optB88-vdW//rev-vdW-DF2 run on AlI3* → AlI2* + I* on Al/Rh-terminated RhAl(110) with 4.9 I per nm² already adsorbed, surface cell area 1.01 nm² (remark: the same calculation in rev-vdW-DF2 missed its lab check on clean surfaces' barriers; the barrier may be too high, as the path starts above the reactants' lowest state; any barrier to entering the layer is left out; no saddle, and the path may rise further) finished: energy of the proposed path's top relative to the gas-phase reactant = -0.22 eV
PBE0-D3(BJ)//ωB97X-D3(BJ) run on gaseous Zr(SiMe3)(OMe)3, name: trimethoxo(trimethylsilyl)zirconium (remark: not checked against measurements) finished: vertical ionization energy = 7.30 eV, adiabatic ionization energy = 6.65 eV
ωB97M-V//r2SCAN+rVV10 run on (2×2) reconstruction of clean InP(111)A, reaction Zn(CH3)2(g) → ZnCH3* + CH3* (dissociative adsorption; ZnCH3 goes to the P atom and CH3 to the In atom) at two bonded surface atoms (bare In and bare P), 1.80 nm² surface cell (remark: r2SCAN+rVV10 missed its lab check on barriers) finished: activation barrier (from the adsorbed state) = 0.11 eV, transition-state energy (relative to the separated reactants) = -0.45 eV, reverse barrier = 1.27 eV, overall barrier (largest rise from any state to a later one) = 0.11 eV
optB88-vdW//rev-vdW-DF2 run on reaction Ru(dmpd)2* + O* → Ru(CH3C(CH2)CC(CH2)CH3)(dmpd)* + OH* on Ru(10-11), dmpd: 2,4-dimethylpentadienyl (remark: the same calculation in rev-vdW-DF2 missed its lab check) finished: activation barrier from the separately adsorbed reactants = 0.96 eV
harmonic transition-state theory on r2SCAN+rVV10//rev-vdW-DF2 run on Rh(CH2CHCH2)(CO)2* → Rh(CO)2* + CH2CHCH2* on CO/Rh(111) (CO precoverage = 7.9 nm⁻²), surface cell area 1.01 nm² (remark: the same calculation in rev-vdW-DF2 missed its lab check on clean surfaces' barriers; the barrier may be too high, as the path starts above the reactants' lowest state; the energy of spin polarization is rev-vdW-DF2's; the layer rearranges into a higher form than its reference, and a lower one may exist; a lower path may have been missed; the slab's lower magnetic state isn't used; may be too fast, as any rise to the separated fragments isn't counted) finished: log10 of the forward rate constant in s⁻¹ (200 °C) = -11.5, log10 of the forward rate constant in s⁻¹ (300 °C) = -6.7, log10 of the forward rate constant in s⁻¹ (400 °C) = -3.3, log10 of the reaction probability per collision from the gas (300 °C, if the layer doesn't block it) = -2.6
r2SCAN-D4/SMD//B3LYP-D4 run on aqueous oxidation of the SiH(OH)-Si back bond at an edge site of an H-capped Si10 cluster modelling silicon (100), by H2O2 with F⁻, +3 explicit H2O, [preassociated etchant] = 1 M, stepwise oxidation (remark: this method missed its lab check; the change with temperature is unreliable) finished: log10 of the Eyring rate per bond in s⁻¹ (80 °C, 1 mol/L of preassociated etchant) = 3.8
LAK on r2SCAN geometries run on amorphous In-Ga-Zn oxide (In:Ga:Zn = 3:2:1), In atom (bonded to 5 O; 3.03 Å from the defect) at interstitial H (charge -1; as a hydroxyl; nearest metals In at 2.5 Å, In at 2.6 Å, Ga at 2.6 Å, In at 2.6 Å and In at 2.8 Å) (remark: such values missed their lab check, which had only other elements; a learned potential made the glass; it may ionize in a larger cell; metals trap two of the electrons, and in HSE06 such forms are almost never as stable as charge +1) finished: quadrupole coupling C_Q of ¹¹⁵In = -96 MHz
harmonic transition-state theory on RPBE//rev-vdW-DF2 run on reaction AlH3(N(CH3)3)* → AlH2(N(CH3)3)* + H* on Al/Ni-terminated NiAl(110) precovered with 3.0 Me-amd per nm², 1.64 nm² cell, Me-amd: N,N'-dimethylacetamidinate (remark: getting through the layer probably has a higher barrier; may be too fast, as any rise to the separated fragments isn't counted) finished: log10 of the reaction probability per collision from the gas (300 °C, if the layer doesn't block it) = -28.1
PBE0-D3(BJ)/SMD//B3LYP-D4 run on aqueous oxidation of the Si-As bond of SiH2(OH)-AsH2 (a cluster model of arsenic-doped silicon) by H2O2 with F⁻, +3 explicit H2O, [preassociated etchant] = 1 M, stepwise oxidation (remark: this method missed its lab check) finished: Gibbs energy barrier at 25 °C (largest rise from the reactants or any minimum reached first) = 65.5 kJ/mol, log10 of the Eyring rate per bond in s⁻¹ (25 °C, 1 mol/L of preassociated etchant) = 1.3
optB88-vdW//rev-vdW-DF2 run on surface-bound CH3F on aluminum-terminated Ni2Al3(10-11) (remark: the same calculation in rev-vdW-DF2 missed its lab check on binding energies) finished: harmonic free energy of adsorption at 10 Pa (200 °C) = 0.64 eV, harmonic free energy of adsorption at 10 Pa (300 °C) = 0.84 eV, harmonic free energy of adsorption at 10 Pa (400 °C) = 1.04 eV
B3LYP-D4/C-PCM run on intermediate that forms as the HF2⁻ ion splits the Si–O bond of an aqueous Si(OSiH3)(OH)2-OSiH3 cluster used to model SiO2, 1 further explicit water, etchant at 1 mol/L, associative path; at this point: adduct finished: Si-O distance (bond to the leaving group) = 1.663 Å, Si-F distance (new bond) = 1.755 Å, angle between the new bond and the bond to the leaving group = 90 degrees
ωB97M-V//r2SCAN+rVV10 run on (0001) surface of fluorinated α-Al2O3, 15.3 F atoms/nm², ligand transfer F* + AlCl(CH3)2 → CH3* + AlFCl(CH3), which hands CH3 to a top Al atom (originally bonded to 3 O and 3 F; already with 1 CH3 in place of as many F), 1.37 nm² surface cell (remark: r2SCAN+rVV10 missed its lab check on barriers; a lower path may exist; a surface atom is also pulled from its site; other bonds change too; the product has a lower form) finished: overall barrier (largest rise from any state to a later one, desorption included) = 2.26 eV
r2SCAN+rVV10 run on Ca-doped monoclinic HfO2 (P21/c) with 3.12% of cation sites doped, charge-compensating O vacancies on 1.56% of O sites and uncompensated O vacancies on a further 1.56%, fully relaxed, single Hf31CaO62 SQS finished: mean Born effective charge of Ca = 2.64 e, mean Born effective charge of Hf = 5.05 e, mean Born effective charge of O = -2.57 e
DD-PBE0 on HSE06 geometries run on monoclinic HfO2 (P2_1/c), In-Ti pair (In_{Hf}–Ti_{Hf}), charge 0, spin 1/2, about C1 symmetry, nucleus: O with 1 Ti at 2.05 Å, 1 Hf at 2.21 Å and 1 In at 2.34 Å, with the most spin (remark: a lower, rearranged state exists) finished: isotropic ¹⁷O hyperfine coupling a = -44.9 MHz, axial ¹⁷O hyperfine coupling b (A∥ = a + 2b) = -124 MHz, quadrupole coupling eQVzz/h of ¹⁷O = -14.1 MHz, net spin on the atom (in its Voronoi cell) = 0.843 electrons
DFT (PBEsol) run on interstitial O at the Σ9 (221)[1-10] symmetric tilt grain boundary in diamond-cubic Si, charge state q = 0, one solute per 1.33 nm² of boundary (remark: not checked against measurements) finished: segregation energy from an interstitial site in bulk Si (negative if bound) (most stable site) = -0.45 eV
ωB97M-V/SMD//B3LYP-D4 run on aqueous HCl-assisted H2O2 oxidation of the Si-H bond of SiH(GeH3)2-H, a cluster model for SiGe, one-step oxidation mechanism, with 3 additional explicit waters, etchant as a preformed complex at 1 M (remark: this method missed its lab check; probably too high, as this functional overestimates saddles with a long O-O bond) finished: Gibbs energy of the transition state relative to the separated reactants (Si-O forms, H-O forms, Si-H breaks, O-O breaks and H transfer, 25 °C) = 141.9 kJ/mol
ωB97M-V/SMD//B3LYP-D4 run on the second transition state in the aqueous oxidation of the Si-Si bond of Si(OH)2-Si on an edge of a ten-atom cage cut from silicon and capped with H, as on a (100) face (a cluster model of silicon) by H2O2 with NH3, 3 further explicit waters, etchant at 1 mol/L, its parts already together, multistep oxidation; at this point: Si-O forms, Si-Si breaks, O-O breaks and H transfer finished: Si-Si Wiberg bond order (bond to the leaving group) = 0.63, intrinsic atomic orbital charge on the central Si = 1.27 e, intrinsic atomic orbital charge on the leaving Si = -0.05 e
PBE0-D3(BJ)//ωB97X-D3(BJ) run on reactant adduct in the vapor-phase protolysis step Al(NH2)Cl2 + NH3 → Al(NH2)2Cl + HCl, S = 0 (remark: not checked against measurements) finished: enthalpy at 298 K relative to the separated reactants = -131.0 kJ/mol
ωB97M-V//r2SCAN+rVV10 run on MgCl2(10-14), reaction Mg* + 2 Cl* + 2 Hacnac(g) → Mg vacancy + Mg(acnac)2(g) + 2 HCl(g) (acnac = 4-iminopent-2-en-2-olate) at a top Mg atom (originally bonded to 5 Cl), 1.56 nm² surface cell (remark: r2SCAN+rVV10 missed its lab check on which materials etch) finished: overall reaction energy per atom removed = 2.85 eV
HSE06 hybrid DFT run on molybdenite (MoS2) (P6_3/mmc), O-Se pair (O_{S}–Se_{S}), 2H polytype, at the measured lattice, charge 0, C1 symmetry, local vibrational mode: the 3rd highest of 4 (remark: may lie within the host's longitudinal optical band) finished: harmonic wavenumber = 495 cm-1
HSE06 on r2SCAN geometries run on a-InGaZnO (In:Ga:Zn = 1:1:2), O atom (bonded to 2 In and 2 Ga; 3.09 Å from the defect) at an O vacancy with one H 3.1 Å away (charge -1; as H on metal; the missing O was bonded to 2 Ga and 1 Zn; the metals nearest to the vacant site are In at 1.8 Å, Zn at 2.1 Å, Ga at 2.7 Å, In at 3.0 Å and Ga at 3.1 Å) (remark: such values missed their lab check; a learned potential made the glass; it may ionize in a larger cell; metals trap two of the electrons, and in HSE06 such forms are almost never as stable as charge +1) finished: quadrupole coupling C_Q of ¹⁷O = 1.65 MHz
RPBE//rev-vdW-DF2 run on SiHCl3 adsorbed on Si-terminated IrSi(011) (axes b < a < c) precovered with 3.8 PF3 per nm², 1.57 nm² cell (remark: the same calculation in rev-vdW-DF2 missed its lab check on clean surfaces) finished: adsorption energy (negative if bound) = 0.20 eV, change in adsorption energy from the clean surface (positive if weaker) = -0.05 eV
harmonic transition-state theory on r2SCAN+rVV10//rev-vdW-DF2 run on the reaction Mo(acac)3* → Mo(CH3C(O)CC(CH3)O)(acac)2* + H* on Mo(110) precovered with 14.3 Zn per nm², 1.75 nm² cell, acac: acetylacetonate (remark: the same calculation in rev-vdW-DF2 missed its lab check on clean surfaces' barriers; may be too fast, as any rise to the separated fragments isn't counted) finished: log10 of the forward rate constant in s⁻¹ (200 °C) = -8.9, log10 of the forward rate constant in s⁻¹ (300 °C) = -5.4, log10 of the forward rate constant in s⁻¹ (400 °C) = -2.9, log10 of the reaction probability per collision from the gas (300 °C) = -18.5
r2SCAN-D4/SMD//B3LYP-D4 run on OH⁻ attack on the Si–N bond of Si(SiH3)2(NH2)–NHSiH3 (SiRN cluster model) in water, with 3 extra explicit water molecules and 1 M etchant, via an associative route (remark: this method missed its lab check) finished: Gibbs energy of the reactant complex relative to the separated reactants (25 °C) = 20.2 kJ/mol, Gibbs energy of the first transition state relative to the separated reactants (Si-O forms, 25 °C) = 39.9 kJ/mol, Gibbs energy of the first intermediate relative to the separated reactants (adduct, 25 °C) = 12.4 kJ/mol, Gibbs energy of the second transition state relative to the separated reactants (H transfer, 25 °C) = 25.6 kJ/mol, Gibbs energy of the second intermediate relative to the separated reactants (adduct, 25 °C) = 4.8 kJ/mol, Gibbs energy of the third transition state relative to the separated reactants (Si-O forms, 25 °C) = 47.1 kJ/mol
HSE06 on r2SCAN geometries run on GaSb (F-43m), H_i at the 90° Ga-core Shockley partial, Burgers vector 1/6⟨112⟩, line along ⟨110⟩, glide plane (111), core structure: glide set, with the double-period reconstruction, one defect per 17.3 Å of line (remark: not checked against measurements; an electronic state is unsure) finished: most stable charge state (at the core, Fermi level at mid-gap) = 1 e, most stable charge state (in the bulk, Fermi level at mid-gap) = 1 e, transition level above the bulk valence band (+1/-1, in the bulk) = 0.49 eV
r2SCAN+rVV10 run on BaTiO3–BaSnO3 perovskite superlattice with (110) orientation, 2 and 2 cation planes in turn, stress-free, space group Pma2 (remark: not checked against measurements) finished: calculated band gap = 2.77 eV
G0W0@ωB97X-D3(BJ)//ωB97X-D3(BJ) run on gaseous Al(allyl)2, name: bis(allyl)aluminium (remark: not checked against measurements) finished: binding energy of occupied level 19 (counted from the highest, with levels of like energy grouped) = 24.6 eV, binding energy of occupied level 20 (counted from the highest, with levels of like energy grouped) = 25.6 eV
r2SCAN-D4//ωB97X-D3(BJ) run on exchange reaction SiH2I2(g) + BBr3(g) → SiHBrI2(g) + BHBr2(g) (remark: not checked against measurements) finished: reaction enthalpy at 298 K = -19.7 kJ/mol
HSE06 on r2SCAN geometries run on a-InGaZnO (In:Ga:Zn = 5:1:3), In atom (with a share of the trapped electrons; neighbours O at 2.07, 2.20, 2.30 and 2.44 Å; nearest metal In at 2.90 Å; 1.64 Å from the defect) at an O vacancy with one H 2.5 Å away (charge -1; as H on metal; the missing O was bonded to 3 In and 1 Zn; the metals nearest to the vacant site are In at 1.6 Å, In at 1.8 Å, Zn at 2.7 Å, In at 2.7 Å and In at 3.3 Å) (remark: such values missed their lab check, which had only other elements; a learned potential made the glass; metals trap two of the electrons, and in HSE06 such forms are almost never as stable as charge +1) finished: quadrupole coupling C_Q of ¹¹⁵In = 279 MHz, field-gradient asymmetry η = 0.71
PW6B95-D3(BJ)//ωB97X-D3(BJ) run on vapor-phase oxidative addition (OA) step Pt(CH3)2(CO) + H2O → PtH(CH3)2(OH)(CO) (remark: the same calculation in ωB97M-V missed its lab check on activation energies) finished: activation enthalpy at 298 K (from separated reactants, singlet path) = 113.0 kJ/mol
HSE06 on r2SCAN geometries run on a-InGaZnO (In:Ga:Zn = 2:1:3), Zn atom (bonded to 4 O; 2.31 Å from the defect) at an O vacancy holding two H (charge +2; as one H on metal and a hydroxyl; the missing O was bonded to 4 In; nearest metals In at 2.2 Å, In at 2.2 Å, In at 2.5 Å, Zn at 3.0 Å and In at 3.1 Å) (remark: such values missed their lab check; a learned potential made the glass; includes a lasting rearrangement of the glass) finished: quadrupole coupling C_Q of ⁶⁷Zn = 24.2 MHz
HSE06 band edges on the r2SCAN+rVV10 line-up run on a shorted capacitor of wurtzite Al0.86B0.14N (0001) between Mo-ended MoN(0001) electrodes, 8 cation planes thick, ordered alloy with zigzag chains of the rarer cation, NiAs-type MoN strained to fit the film, single domain (remark: this method missed its lab check; the electrode is strained by up to 6.4%; an interface reacted) finished: electron barrier (interface that the polarization points away from) = 2.49 eV, electron barrier (interface that the polarization points toward) = 2.67 eV, hole barrier (interface that the polarization points away from) = 3.38 eV, hole barrier (interface that the polarization points toward) = 3.20 eV